DFT results

| formula | symmetry | case | theory | remark | result |
|---|---|---|---|---|---|
| orthorhombic Li$_{2}$BaMg$_{10}$ | Fmmm | (011) facet | DFT (r2SCAN) | - | surface energy 0.7 J/m² |
| orthorhombic LaPd$_{5}$ | Cmmm | - | DFT (r2SCAN) | - | volumetric mass density 10.69 g cm⁻³; energy relative to competing phases 59 meV/atom; atomisation energy per atom 4.60 eV per atom; DOS(E$_{F}$) 0.38 per eV per atom |
| Ba3LaAu4 | P4/mmm | (214) surface | DFT (r2SCAN) | - | workfunction 2.4 eV |
| monoclinic Sc$_{3}$SbO$_{7}$ | P2$_{1}$ | - | hybrid DFT (HSE06) | - | theoretical smallest direct gap 5.68 eV; volumetric mass density 4.83 g cm⁻³; energy relative to competing phases 57 meV/atom |
| monoclinic Al$_{2}$SiTe | C2/m | - | r²SCAN+rVV10 with independent particles and HSE06's gap, where absorption reaches 1 per μm | by direct transitions alone, 1.28 eV above the indirect gap | threshold energy hν for an absorption coefficient of 1 per micron 1.93 eV |
| tetragonal NiGaCrO$_{4}$ | P4$_{1}$22 | (112) facet | r²SCAN+U | - | surface energy 2.0 J/m² |
| SrPt2B | P6222 | - | DFT (r2SCAN) | - | volumetric mass density 11.64 g cm⁻³; energy relative to competing phases 40 meV/atom; atomisation energy per atom 5.60 eV per atom; DOS(E$_{F}$) 0.48 per eV per atom |
| wurtz-stannite Ag$_{2}$CdSiS$_{4}$ | - | - | DFT (r2SCAN) | - | lattice thermal conductivity along the a axis at 300 K from the Boltzmann transport equation with r2SCAN 0.85 W m-1 K-1; BTE-calculated b-direction phonon thermal conductivity κ$_{ph}$ at 300 K in r2SCAN 0.62 W m-1 K-1; lattice thermal conductivity along the c axis at 300 K (BTE, r2SCAN) 0.80 W m-1 K-1; thermal-conductivity-weighted median phonon mean free path at 300 K from r2SCAN BTE calculations 31.0 nm; isotropic average of the lattice thermal conductivity tensor at 300 K without isotopic disorder (phonon Boltzmann equation, r2SCAN meta-GGA) 0.76 W m-1 K-1; four-phonon contribution to the total scattering rate of heat-carrying phonons at 300 K (BTE, r2SCAN) 26.6 % |